## Al7ScN8 (Cm), palladium substituting for aluminum, ordered-alloy cell, site 2a, N coordination number 4, mean interatomic distance to these N atoms 1.91 Å
r2SCAN with HSE06 band edges results
remark: such peaks were too low in GaN
emission maximum assuming radiative electron capture by a center of charge 0: 1.97 eV

## zinc blende CdTe, nickel substituting for cadmium
r2SCAN+rVV10 with HSE06 band edges results
remark: such peaks were too low in GaN; this method missed its lab check on levels
peak photon energy emitted if hole capture by the -1 charge state is radiative: 1.00 eV